compound  symmetry  case  functional  remark  maximum zone-center phonon frequency (no LO-TO splitting) [cm^-1]
RuPtO4  Cmmm  +2.4% biaxial strain in the (001) plane  SevenNet-0 (machine-learned potential)  without LO-TO splitting  599
CsIF₂  P6₃/mmc  -  DFT-HSE06  without LO-TO splitting  469
ordered Ga₀.₄Al₀.₆As  Cm  at 1 GPa  DFT-PBEsol  without LO-TO splitting  369
ordered MoS₀.₂₅Te₁.₇₅  P3m1  -3% uniaxial strain along [0001]  r2SCAN+rVV10  without LO-TO splitting  374
MgCdZnSe₃  R3m  on the lattice of MgCdZnS3  SevenNet-l3i5+D3(BJ) (machine-learned potential)  without LO-TO splitting  354
SrCuGe  I4₁md  -  DFT-HSE06  without LO-TO splitting  194
Mg₂La₂Pd  I4/mmm  -1.5% biaxial strain in the (001) plane  HSEsol  without LO-TO splitting  229
CsCoS2  Immm  -3.6% uniaxial strain along [001], other dimensions held  DFT-PBEsol  without LO-TO splitting  427
BaV₂As₂O₁₁  R3̄m  on the lattice of BaTa2As2O11  DFT-HSE06  without LO-TO splitting  926
ZrTe  P-6m2  +1.5% uniaxial strain along [11-20]  DFT-PBEsol  without LO-TO splitting  210
A15 Ta3Au  Pm-3n  -0.5% uniaxial strain along [001]  DFT-PBEsol  without LO-TO splitting  206
In₂GaAlSb₄  P3m1  -  DFT-HSE06  without LO-TO splitting  318